Calculated properties

r2SCAN-L predicts that WMo2Al in P42/mmc has an average volume per atom of 15.3 Å3/atom. r2SCAN gives Hf2TaNbC4 in Cmmm an average volume per atom of 11.8 Å3/atom.